| compound | symmetry | system | method | remark | result |
|---|---|---|---|---|---|
| BiSbSe3 | R3m, No. 160 | - | PET-OMAD-S+D3(BJ) (machine-learned potential) | without LO-TO splitting | highest phonon wavenumber at q = 0 (without LO–TO splitting) 200 1/cm |
| CuFeSe2 | P3m1 | +0.75% biaxial strain in the (0001) plane | DFT (PBEsol) | - | magnetic moment 0.94 Bohr magnetons per atom |
| wurtzite InSb | - | (11-20) biaxial strain, ε = +3% | DFT (PBE) | - | minimum optical phonon frequency ω_min at the Γ point (imaginary modes negative) 32.45 1/cm |
| Li4TiO4 | Cmcm, No. 63 | shear strain of +2.25% between the [001] and [010] directions | HSE06 hybrid DFT | - | calculated band gap 6.43 eV |